{"formula": "Rb3GeCl7", "sg": "P4/mbm, no. 127", "xc": "r2SCAN+rVV10", "volume per atom [A^3/atom]": 28.7}
{"formula": "Zn3CrN4", "sg": "Pmn2_1, no. 31", "xc": "r2SCAN meta-GGA", "bandgap pressure coefficient αP [meV/GPa]": 3.5, "calculated volumetric deformation potential of the energy gap [eV]": -0.60, "calculated change in the smallest direct energy gap per unit volumetric strain [eV]": -0.74, "bulk modulus [GPa]": 169}
{"formula": "Cs2NaAsO4", "sg": "P21/m", "xc": "r2SCAN meta-GGA", "elastic constant C44 [GPa]": 16.9, "elastic constant C55 [GPa]": 21.2, "elastic constant C66 [GPa]": 7.6, "elastic constant C15 [GPa]": -0.3, "elastic constant C25 [GPa]": 1.8, "elastic constant C35 [GPa]": 3.8}
{"formula": "LiCoS4", "sg": "P2_1/c, no. 14", "xc": "r2SCAN meta-GGA", "mean Li Bader volume [Å^3]": 3.4, "mean Co Bader volume [Å^3]": 9.5, "mean S Bader volume [Å^3]": 20.5}
{"formula": "Fr2CaAt4", "sg": "I4/mmm, no. 139", "xc": "r2SCAN shifted to the HSE06 gap with spin–orbit coupling", "photon energy at which the direct absorption coefficient reaches 1 μm⁻¹ [eV]": 2.96, "calculated offset of the absorption onset above the band gap [eV]": 0.04, "photon energy at which the direct absorption coefficient reaches 10 μm⁻¹ [eV]": 3.87, "direct absorption coefficient at 589 nm [per μm]": 0.00, "ideal solar cell efficiency for a 0.5 μm thick absorber with direct absorption only [%]": 5.0}
{"formula": "La2Fe2O7", "sg": "Fd-3m, no. 227", "xc": "r2SCAN+U", "average La Bader charge [e]": 2.15, "average Fe Bader charge [e]": 1.98, "average O Bader charge [e]": -1.18}
{"formula": "Zr2W4Zn3C3", "sg": "C2/c", "xc": "r2SCAN meta-GGA", "ħω_p [eV]": 2.57, "rms electron group velocity at EF [×10⁵ m/s]": 3.06, "ρ·λ [×10⁻¹⁶ Ω m²]": 24.5, "smallest principal plasma frequency [eV]": 2.13, "largest principal plasma frequency [eV]": 2.81, "resistivity scaling figure of merit ρλ for the best axis [×10⁻¹⁶ Ω m²]": 21.2}
{"formula": "PaNI", "sg": "R-3m", "xc": "HSE06 hybrid DFT", "magnitude of the largest Pa magnetic moment within atomic spheres [μ_B]": 0.52}
{"formula": "V2SiO4", "sg": "Fd-3m, no. 227", "xc": "r2SCAN+U", "density of states effective mass for electrons [m_0]": 1.4, "conduction-band effective DOS at 300 K [cm^-3]": 4.1e+19, "CB1–CB2 separation within the CBM spin channel [eV]": 0.33, "effective mass of holes [m_0]": 4.9, "density-of-states mass md* for holes [m_0]": 7.6, "valence band effective density of states Nv at 300 K [cm^-3]": 5.3e+20}
{"formula": "HfZrFeRu", "sg": "F-43m, no. 216", "xc": "r2SCAN meta-GGA", "fractional change in magnetic moment per fractional change in volume": 2.84, "bulk modulus [GPa]": 172}
{"formula": "ScAu3", "sg": "Pmmn, no. 59", "xc": "r2SCAN meta-GGA", "CIE 1976 lightness": 76, "a* (CIELAB colour)": 1, "yellowness (b*)": 11, "chroma C*": 11}
{"formula": "Ca3PI3", "sg": "P21/m", "xc": "r2SCAN+rVV10", "mean Ca Bader volume [Å^3]": 14.5, "mean P Bader volume [Å^3]": 40.2, "mean I Bader volume [Å^3]": 49.6}